zinc-blende GaP (space group F-43m, cubic), V_P defect, charge -2, spin 1/2, about C2 symmetry, nucleus: P with 4 Ga at 2.34 to 2.41 Å, 2.41 Å from the atom with the most spin, mean of 2 alike
functional: PBEsol on HSE06 geometries
remark: this charge is never the stable one; the isotropic part lacks core polarization; in a test radical the isotropic part was over 25% off the all-electron value
A_iso(³¹P): 75.7 MHz
b(³¹P) (A∥ = a + 2b): 9.85 MHz

4H-SiC (space group P63mc), O on C's site next to P on Si's site, 4H polytype, charge +2, spin 1/2, on the hexagonal site of C and the quasi-cubic site of Si, about Cs symmetry, nucleus: P with 3 C at 1.78 to 1.79 Å, part of the defect and with the most spin
functional: r²SCAN on HSE06 geometries
remark: the isotropic part lacks core polarization
A_iso(³¹P): 961 MHz
b(³¹P) (A∥ = a + 2b): 216 MHz

zinc-blende InP (space group F-43m, cubic), V_In defect, charge 0, spin 1/2, about Cs symmetry, nucleus: P with 4 In at 2.54 to 2.60 Å, 2.6 Å from the atom with the most spin, mean of 2 alike
functional: DD-PBE0 on HSE06 geometries
remark: a lower, rearranged state exists; the state is in doubt; the isotropic part lacks core polarization
A_iso(³¹P): 167 MHz
b(³¹P) (A∥ = a + 2b): 16.0 MHz

beta-Si3N4 (space group P63/m), P on Si's site next to P on Si's site, charge +1, spin 1/2, about C1 symmetry, nucleus: P with 4 N at 1.58 to 1.67 Å, part of the defect, 3.11 Å from the atom with the most spin
functional: PBEsol on HSE06 geometries
remark: this charge is never the stable one; the isotropic part lacks core polarization; in a test radical the isotropic part was over 25% off the all-electron value
A_iso(³¹P): 129 MHz
b(³¹P) (A∥ = a + 2b): 16.5 MHz

zinc-blende SiGe (space group F-43m, cubic), P_Si-H_i associate, an ordered alloy, charge +1, spin 1/2, about C3v symmetry, nucleus: P with 1 H at 1.50 Å and 3 Ge at 2.37 to 2.38 Å, part of the defect, 3.35 Å from the atom with the most spin
functional: DD-PBE0 on HSE06 geometries
remark: this charge is never the stable one; the isotropic part lacks core polarization
A_iso(³¹P): 373 MHz
b(³¹P) (A∥ = a + 2b): 73.1 MHz

α-quartz SiO2, P_Si-H_i associate, charge +1, spin 1/2, about C1 symmetry, nucleus: P with 3 O at 1.51 to 1.55 Å, part of the defect and with the most spin
functional: r²SCAN on HSE06 geometries
remark: this charge is never the stable one; the isotropic part lacks core polarization
A_iso(³¹P): 2653 MHz
b(³¹P) (A∥ = a + 2b): 183 MHz

ZnGaInO4 (space group P2/m, monoclinic), P_O defect, Ga and Zn ordered in rows, charge +2, spin 1/2, on the O site with 2 Ga and 2 Zn at a mean 2.03 Å, about C1 symmetry, nucleus: P with 1 O at 1.61 Å, 1 Zn at 2.30 Å and 2 Ga at 2.32 Å, part of the defect and with the most spin
functional: DFT-HSE06
remark: this charge is never the stable one; the isotropic part lacks core polarization
A_iso(³¹P): 110 MHz
b(³¹P) (A∥ = a + 2b): 209 MHz

Si2N2O (space group Cmc21), P on Si's site next to interstitial H, charge -1, spin 1/2, about C1 symmetry, nucleus: P with 1 O at 1.63 Å and 1 N at 1.76 Å, part of the defect and with the most spin
functional: PBEsol on HSE06 geometries
remark: this charge is never the stable one; the isotropic part lacks core polarization; in a test radical the isotropic part was over 25% off the all-electron value
A_iso(³¹P): 185 MHz
b(³¹P) (A∥ = a + 2b): 285 MHz

monoclinic HfO2 (space group P21/c, monoclinic), P_Hf defect, charge 0, spin 1/2, about C1 symmetry, nucleus: P with 3 O at 1.57 to 1.59 Å, part of the defect and with the most spin
functional: PBEsol on HSE06 geometries
remark: this charge is never the stable one; the isotropic part lacks core polarization; in a test radical the isotropic part was over 25% off the all-electron value
A_iso(³¹P): 3121 MHz
b(³¹P) (A∥ = a + 2b): 164 MHz